Computed values

At the GGA-PBEsol level, a two-dimensional crystal of WPCl (biaxial strain ε_∥ = +4%) (remark: without LO-TO splitting) shows an ω_max(Γ) of 374 cm-1.

According to PET-OMat-S (machine-learned potential), LaTiO2S in P4/mmm, No. 123 (remark: without LO-TO splitting) has an ω_max(Γ) of 447 cm-1.